Computed values

volume diffusion of Ga in fcc Al | RPBE (remark: the same calculation in r2SCAN missed its lab check) | E$_m$ of the Ga–vacancy complex on Al sites: 0.61 eV